Simulation summary

| crystal | system | theory | ΔEf [eV] |
|---|---|---|---|
| GeTe (germanium monotelluride) | neutral germanium on the tellurium site in a sheet, 36-atom cell, Ge-rich | r2SCAN meta-GGA | 1.36 |